- InAlO3 in R3c, (11-20) surface, 5.2 Å film: PBEsol+D3 theoretical band gap 1.67 eV